Computed values

When an O vacancy plus added NH near the interface between amorphous HfO₂ and the amorphous InGa₃Zn₂O₈ beneath it (at a depth of 0.2 Å in amorphous HfO₂ from interface 1) is calculated with HISS (remark: one site in one model; includes a wider rearrangement of the stack; a lower structure may be missing; the passivant doesn't stay bonded at the defect; not checked against measurements), the passivation reaction energy (negative if exothermic) exchanging atoms with N₂ molecules and H₂ molecules, Fermi level at mid-gap of amorphous InGa₃Zn₂O₈ is -1.32 eV and the energy change on passivating with NH₃ and liberating H₂ (negative if exothermic), EF at mid-gap of amorphous InGa₃Zn₂O₈ is -0.09 eV.

When an O vacancy with added NH near the interface of HfO2/SiO2 on Si0.75Ge0.25(001) strained to Si (in a-SiO₂, 0.1 Å from Si₀.₇₅Ge₀.₂₅/SiO₂ interface 1 at the top Si₀.₇₅Ge₀.₂₅(001) surface) is calculated with HSE (remark: one site in one model; not checked against measurements), the passivation reaction energy (negative if exothermic) exchanging atoms with N2 molecules and H2 molecules (Fermi level at mid-gap of Si0.75Ge0.25) is -1.83 eV and the passivation reaction energy (negative if exothermic) from NH3, releasing H2 (Fermi level at mid-gap of Si0.75Ge0.25) is -0.72 eV.

We ran r²SCAN on an O vacancy with added NH near the interface of amorphous Al2O3 on amorphous InGa3Zn2O8 (0.7 Å into the amorphous Al2O3 from interface 1) (remark: one site in one model; a lower structure may be missing; includes a wider rearrangement of the stack; not checked against measurements) and found that its passivation reaction energy (negative if exothermic) exchanging atoms with N₂ molecules and H₂ molecules, Fermi level at mid-gap of amorphous InGa₃Zn₂O₈ is 0.65 eV and its energy change on passivating with NH₃ and liberating H₂ (negative if exothermic), EF at mid-gap of amorphous InGa₃Zn₂O₈ is 1.64 eV.

When an O vacancy with added NH near the interface of amorphous Al2O3 on amorphous InGaZnO4 (0.4 Å into the amorphous Al2O3 from interface 2) is calculated with r²SCAN (remark: one site in one model; includes a wider rearrangement of the stack; an unsure charge correction; a lower structure may be missing; not checked against measurements), the passivation reaction energy (negative if exothermic) exchanging atoms with N₂ molecules and H₂ molecules, Fermi level at mid-gap of amorphous InGaZnO₄ is 1.21 eV and the energy change on passivating with NH₃ and liberating H₂ (negative if exothermic), EF at mid-gap of amorphous InGaZnO₄ is 2.20 eV.

We ran HISS on a V_O–NH complex near the a-SiO₂/a-InGaZnO₄ interface (model 2) (at a depth of 0.5 Å in amorphous InGaZnO₄ from interface 2) (remark: one site in one model; the defect moves or rebonds away from this site; a lower structure may be missing; not checked against measurements) and found that its passivation reaction energy (negative if exothermic) exchanging atoms with N₂ molecules and H₂ molecules, Fermi level at mid-gap of amorphous InGaZnO₄ is 1.20 eV and its energy change on passivating with NH₃ and liberating H₂ (negative if exothermic), EF at mid-gap of amorphous InGaZnO₄ is 2.42 eV.

We ran HISS on a Si dangling bond (backed by two Si and one O) with added NH2 near the interface of HfO2 on Si(001) (interface 1 (HfO₂ on the upper Si(001) face), 0.5 Å into the Si) (remark: one site in one model; the site was built around H, so may be tight; a lower structure may be missing; not checked against measurements) and found that its passivation reaction energy (negative if exothermic) exchanging atoms with N2 molecules and H2 molecules (Fermi level at mid-gap of Si) is -2.73 eV and its reaction energy for passivation by NH₃ with release of 1/2 H₂ (EF at Si mid-gap, negative = exothermic) is -1.50 eV.

When an O vacancy with added NH near the interface of amorphous HfO2 on amorphous In2O3 (1.3 Å into the amorphous In2O3 from interface 1) is calculated with r²SCAN (remark: one site in one model; a nearby site is lower; a lower state of another sort isn't counted; a lower structure may be missing; the passivant doesn't stay bonded at the defect; includes a wider rearrangement of the stack; not checked against measurements), the passivation reaction energy (negative if exothermic) exchanging atoms with N₂ molecules and H₂ molecules, Fermi level at mid-gap of amorphous In₂O₃ is 0.99 eV and the energy change on passivating with NH₃ and liberating H₂ (negative if exothermic), EF at mid-gap of amorphous In₂O₃ is 1.98 eV.